DFT results

Compound & Symmetry & Case & Theory & Remark & E$_{surf}$ [J/m²] \\
\hline
Mn4BeB3 & Imm2 & (112) surface & r2SCAN meta-GGA & - & 2.38 \\
Ga$_{4}$Cd$_{9}$Te$_{11}$ & Pmm2 & (100) face & r2SCAN+rVV10 & - & 0.42 \\
YMnC2 & Cmcm & (010) surface & r2SCAN meta-GGA & - & 1.44 \\
Ti2Mo2C3 & C2/m & (31-1) surface & r2SCAN meta-GGA & - & 1.99 \\
Cu$_{2}$SCl & P$\bar{4}$m2 & (113) face & r2SCAN meta-GGA & - & 0.40 \\
SrTi2SnO6 & I4mm & (001) surface & r2SCAN meta-GGA & - & 0.64 \\
Bi$_{2}$Ge$_{2}$O$_{7}$ & Fd$\bar{3}$m & (100) face & r2SCAN meta-GGA & - & 0.61 \\
Lu6RhN4 & I4/mmm & (112) surface & r2SCAN meta-GGA & - & 1.32 \\
BeMgBN & P$\bar{3}$m1 & (0001) face & r2SCAN meta-GGA & - & 1.62 \\
BaZn2As2 & Pnma & (111) surface & r2SCAN+rVV10 & - & 0.84 \\
Pt10Zn7Ga3 & Pmm2 & (001) surface & r2SCAN meta-GGA & - & 1.38 \\
Ca3PbSe4 & Pm-3m & (110) surface & r2SCAN+rVV10 & - & 0.69 \\
CaCu4Cd2 & I4/mmm & (103) surface & r2SCAN meta-GGA & - & 1.00 \\
Mg$_{4}$Se$_{3}$S & R3m & (11$\bar{2}$0) face & r2SCAN+rVV10 & - & 0.65 \\
Ga2SnBi2 & I4/mmm & (101) surface & r2SCAN+rVV10 & perhaps lowered by a distortion & 0.48 \\
AlInTe$_{2}$ & R3m & (0001) face & r2SCAN meta-GGA & - & 0.04 \\
SbAsSe$_{3}$ & P3m1 & (11$\bar{2}$0) face & r2SCAN+rVV10 & - & 0.39 \\
orthorhombic VCaO$_{3}$ & - & (120) face & r2SCAN meta-GGA & - & 0.96 \\
Mo$_{2}$Zr$_{2}$C$_{3}$ & C2/m & (001) face & r2SCAN meta-GGA & - & 2.26 \\
PtNiO$_{3}$ & R3c & (11$\bar{2}$3) face & r2SCAN meta-GGA & may be polar & 1.69 \\
SnGaDy & P6$_{3}$/mmc & (11$\bar{2}$1) face & r2SCAN meta-GGA & - & 0.63 \\
Hf$_{3}$ScN & Pmn2$_{1}$ & (211) face & r2SCAN meta-GGA & - & 1.88 \\
Cs$_{2}$Te$_{2}$S & Cc & (010) face & r2SCAN+rVV10 & - & 0.25 \\
Ir$_{2}$ZrY$_{4}$ & C2/c & (510) face & r2SCAN meta-GGA & - & 1.24 \\
Sb2O2ClF & Pc & (100) surface & r2SCAN+rVV10 & - & 0.18 \\
GaGeSi3As & P212121 & (110) surface & r2SCAN meta-GGA & may be polar & 1.14 \\
W$_{2}$B & I4/mcm & (103) face & r2SCAN meta-GGA & - & 3.45 \\
Zn$_{3}$MgTe$_{4}$ & I$\bar{4}$2m & (102) face & r2SCAN+rVV10 & - & 0.44 \\
Mg2SnGeSb4 & I-4 & (101) surface & r2SCAN meta-GGA & - & 0.56 \\
Sn$_{2}$TlBr$_{5}$ & I4/mcm & (114) face & r2SCAN+rVV10 & - & 0.22 \\
BiPb$_{2}$In & P4/mmm & (212) face & r2SCAN+rVV10 & perhaps lowered by a distortion & 0.44 \\
stannite ZnAg$_{2}$GeS$_{4}$ & - & (101) face & r2SCAN meta-GGA & - & 0.46 \\